DFT results

Crystal, Space group, Case, Method, Remark, Result, measured
cubic AlN, "F-43m, no. 216", "(110) facet, slab thickness = 6.2 Å", RPBE, -, electron affinity (EA) 3.13 eV, AlN (P63mc): electron affinity 1.9 eV
tetragonal Fe2CoAl, "P4/mmm, no. 123", "neutral vacancy on the Co sublattice, vs. pure elements, 32 atoms/cell", SevenNet-0 (machine-learned potential), -, E_form 1.16 eV, -
hexagonal TiW2CN2, "P-6m2, no. 187", "Mo substitutional on W, site fraction 1/8", DFT-PBEsol, -, ΔE_sub -0.04 eV, -
NbCd3, Pm-3m, "(111) surface, 12.2 Å film", DFT-PBEsol, -, electron work function 4.16 eV, -
tetragonal HfZr2N3, "I4/mmm, no. 139", "(001) facet, slab thickness = 13.7 Å", WC, doubtful: it includes the strain energy of another functional's geometry, surface energy γ 1.73 J/m2, -
rhombohedral Al2O3, "R-3, no. 148", -, r²SCAN+D4, doubtful: it includes the strain energy of another functional's geometry, formation energy from the elements -3.28 eV/atom, "Al2O3 (alpha, R-3c): formation enthalpy -400 kcal/mol, or -3.469 eV/atom (298 K)"
monoclinic Ba2Bi2O2Se3, "C2/m, no. 12", "(010) facet, slab thickness = 8.3 Å", DFT-PBEsol, -, mean NN distance 2.399 Å; z_max − z_min of the slab's atomic positions 6.455 Å; min. internuclear distance 2.072 Å, -
orthorhombic IrRhO4, "Cmmm, no. 65", -, DFT-PBE, doubtful, mean NN distance 1.972 Å, -
monoclinic Bi3SbTe6, "Pm, no. 6", "isolated sheet, 1 ML", r²SCAN+rVV10, -, formation energy from the elements -0.17 eV/atom, -
Ga3AlSbPAs2, Pm, -, HSE06@PBE, -, calculated band-gap energy 1.07 eV, -
monoclinic Pb4Hf3ZrS12, "Pm, no. 6", -, DFT (LDA), -, mean Zr–neighbor distance (6 nearest neighbors) 2.531 Å; mean Hf–neighbor distance (6 nearest neighbors) 2.517 Å, -
tetragonal Zr2Ga, "I4/mcm, no. 140", "(101) facet, slab thickness = 10.5 Å", DFT (LDA), -, electron work function 3.89 eV, -
hexagonal LaY, "P-6m2, no. 187", "(11-20) facet, slab thickness = 10.9 Å", DFT-PBEsol, -, electron work function 2.91 eV, -
trigonal Hf2TiNb3N6, "P3m1, no. 156", "Se substitutional on N (site 1 of 6), site fraction 1/24", DFT-r2SCAN, -, density of states within about 0.4 eV of the Fermi energy 0.309 states/eV per atom, -
FeSe, -, sheet, DFT-r2SCAN, doubtful, density of states within about 0.4 eV of the Fermi energy 0.703 states/eV per atom, -
AgCu2Sn, P21/m, -, DFT-PBE, -, min. internuclear distance 2.613 Å, -
Cd2ZnS3, Imm2, "neutral Cd vacancy, 30-atom cell", DFT-PBEsol, "doubtful: the moment doesn't fit the electron count, so bands are partly filled on this k-mesh", total magnetization of the cell 1.068 μ_B; largest local magnetic moment (spin contribution) 0.141 μ_B, -
K2NiF4-type Ba2PbO4, -, "(001) facet, slab thickness = 6.7 Å", DFT-PBE, -, electron affinity (EA) 2.30 eV, -
trigonal ScGe2SbS5, "P3m1, no. 156", "isolated sheet, 2-layer-thick film", rVV10, -, cleaving energy 0.50 J/m2, -
hexagonal VGe2, "P6222, no. 180", "(0001) facet, slab thickness = 6.6 Å", PET-OMat-S (machine-learned potential), -, surface energy γ 1.27 J/m2, -
monoclinic SiGe5N8, "Pm, no. 6", "neutral vacancy on the N sublattice (site 3 of 8), cell size N_atoms = 28", DFT-PBEsol, -, mean radial displacement of the defect's first coordination shell (positive outward) -0.118 Å; maximum host-atom displacement Δr_max 0.163 Å, -
Heusler TiFe2Sn, -, "(110) facet, slab thickness = 8.4 Å", DFT-PBEsol, -, total magnetic moment per atom 0.29 μB per atom, -
monoclinic Na2PS3, "C2/m, no. 12", "(110) facet, slab thickness = 11.1 Å", LAK, -, E_vac − E_VBM 5.34 eV, -
rhombohedral AlBAs2, "R3m, no. 160", "(11-20) facet, slab thickness = 3.7 Å", DFT-PBEsol, -, surface energy γ 0.54 J/m2, -
Zr2Fe, I4/mcm, "Al substituting for Fe, 1 in 8", DFT-r2SCAN, -, cell parameter a 6.318 Å; unit cell dimension c 5.694 Å; mean distance between the dopant and its 10 nearest neighbours 2.832 Å; volume change per atom 2.071 %, -
GaAlO3, Cc, "(010) surface, 8.4 Å film", DFT-PBEsol, -, E_vac − E_VBM 7.17 eV, -
ilmenite MgTiO3, -, -, DFT-PBE, -, formation energy from the elements -2.98 eV/atom, formation enthalpy -1573.6 kJ/mol
CdZn2S2Se, Imm2, "(100) surface, 4.0 Å film", revPBE, -, electron affinity (EA) 2.88 eV, -
trigonal Hf2ZrCN2, "P3m1, no. 156", "neutral vacancy on the Zr sublattice, vs. pure elements, 24 atoms/cell", DFT-PBEsol, -, E_form 5.05 eV, -
Tl3GaAl4, R-3m, -, MACE-MPA-0 (machine-learned potential), -, Hill-averaged shear modulus GH 6.61 GPa; aggregate Young's modulus Y (VRH) 18.80 GPa; C11 54.53 GPa; C12 36.78 GPa; C13 34.65 GPa; C33 45.01 GPa, -
cubic Li6MgF8, "Fm-3m, no. 225", "neutral vacancy on the F sublattice (6-fold site), cell size N_atoms = 30", DFT-PBEsol, -, calculated widest gap in the density of states around EF 5.576 eV; calculated electronic gap between occupied and empty levels 0.832 eV, -
rhombohedral BiSbI6, "R3, no. 146", -, PBE+D3, doubtful: it includes the strain energy of another functional's geometry, formation energy from the elements -0.83 eV/atom, -